DFT-LDA predicts that the (100) surface of tetragonal RbKMgH4 (I4mm) (4.1 Å thick) has an ionization potential of 3.50 eV.
optB88-vdW gives the (100) surface of BaSO4 (Pnma) (8.8 Å film) an ionization potential of 5.72 eV.
DFT (PBEsol) gives the (110) surface of tetragonal Ga2GeTe (I-42d) (8.4 Å thick) an ionization potential of 4.62 eV.
SCAN+rVV10 predicts that the (100) surface of SrGeV2O8 (C2/m) (8.4 Å film) has an ionization potential of 6.75 eV.
HSE06 hybrid DFT predicts that the (010) surface of monoclinic Ag2Zn2TeO6 (C2/m) (4.6 Å thick) has an ionization potential of 6.07 eV.
WC predicts that a thin (110)-oriented layer of zirconium dioxide (roughly 7 Å in thickness, outermost Zr sites occupied by W) has an ionization potential of 4.93 eV.
HSEsol gives the (010) surface of orthorhombic MgCd2Se3 (Imm2) (12.8 Å thick) an ionization potential of 6.59 eV.
DFT-LDA predicts that the (001) surface of tetragonal titanium orthosilicate (P-421m) (17.1 Å thick) has an ionization potential of 5.41 eV.
DFT (PBEsol) gives a (100) film of SrInAlTe4 (about 12 Å thick (on the ordered crystal's own axes)) an ionization potential of 5.47 eV.
DFT (PBEsol) gives the (110) surface of orthorhombic Ca2CdSb2 (Pnma) (7.7 Å thick) an ionization potential of 3.78 eV.
DFT (PBEsol) gives the (11-20) surface of K4ZnSb2 (R-3m) (5.9 Å film) an ionization potential of 2.36 eV.
PBEsol+D3(BJ) gives the (110) surface of thortveitite-type calcium pyroarsenate (16.6 Å thick) (remark: doubtful: the cells may differ in a second way, such as a distortion that only some of them made, so their differences needn't come from the stated change) an ionization potential of 6.48 eV.